Calculated properties

Task: estimate the PET-MAD-S 1.6 (machine-learned potential) result for K₂NaYI₆ (R3, No. 146).
Answer: volume 43.4 Å³ per atom

Task: estimate the r²SCAN result for MgGaAlSeSTe₂ (P1, No. 1) (+1.5% (010) biaxial strain).
Answer: volume 28.8 Å³ per atom

Q: What does AM05 give for HfAu₄Zn₃ (P4/mmm, No. 123)?
A: The formation energy is -0.33 eV per atom.

Task: estimate the r²SCAN result for RbBeCl₃ (Cmc2₁, No. 36) (+1.6% axial strain in the [001] direction) (remark: doubtful: two programs disagree under PBEsol).
Answer: lattice constant b 13.49 Å